DFT results

With DFT-PBEsol, we obtain for monoclinic SnGe₂SiO₈ in C2/m (+1% biaxial strain in (001), no Poisson relaxation) a hole mass (harmonic mean over directions) of 1.386 m_e, an energy relative to the unstrained cell of 3.039 meV/atom and a mean in-plane stress, positive in tension of 5.507 GPa. With r2SCAN+D3(BJ)-ATM, we obtain for ZnSnF6 in Pm (+1% biaxial strain in the (100) plane) (remark: doubtful) a hole mass (harmonic mean over directions) of 9.024 m_e. Calculations on RbNa5S6 in Amm2 (+3% biaxial strain in the (010) plane) with DFT-PBEsol yield a hole mass (harmonic mean over directions) of 1.161 m_e. With PBE+D3(BJ), we obtain for monoclinic ordered WS₀.₂₅Se₁.₇₅ in Pm a hole mass (harmonic mean over directions) of 0.815 m_e. With MS2, we obtain for tetragonal Ca₂SnGeF₈ in P4mm (remark: doubtful) a hole mass (harmonic mean over directions) of 4.101 m_e. With WC, we obtain for monoclinic ordered Ge₀.₂₅Si₀.₇₅O₂ in C2/m (+1% isotropic strain within the (100) plane) a hole mass (harmonic mean over directions) of 1.264 m_e. Calculations on rock-salt PbSe with DFT-PBE yield a hole mass (harmonic mean over directions) of 0.131 m_e. In the lab, it shows a hole mass of 0.34 m_e (weighted average). With DFT (LDA), we obtain for tetragonal ordered In₀.₅Ga₀.₅P in P4̄m2 a hole mass (harmonic mean over directions) of 0.157 m_e. Calculations on trigonal MgGeZnO₃ in P3m1 with DFT-PBE yield a hole mass (harmonic mean over directions) of 1.540 m_e. Calculations on monoclinic ordered W₀.₂₅Mo₀.₇₅O₃ in Pm (-0.75% isotropic strain within the (001) plane) with rev-vdW-DF2 yield a hole mass (harmonic mean over directions) of 1.785 m_e, an energy relative to the unstrained cell of 1.272 meV/atom and a mean in-plane stress, positive in tension of -2.063 GPa. Calculations on trigonal Mg₅HgSe₂Te₄ in P3m1 with DFT-PBE yield a hole mass (harmonic mean over directions) of 0.246 m_e, a shear modulus (Hill average) of 13.05 GPa, a Young's modulus (Hill average) of 35.00 GPa, an elastic constant C11 of 55.72 GPa and an elastic constant C12 of 30.10 GPa. With DFT-PBEsol, we obtain for sulvanite-type Cu₃TaSe₄ in P4̄3m (ε_[111] = +2.4%, uniaxial) a hole mass (harmonic mean over directions) of 0.600 m_e, an energy relative to the unstrained cell of 1.998 meV/atom and a uniaxial stress, positive in tension of 1.219 GPa.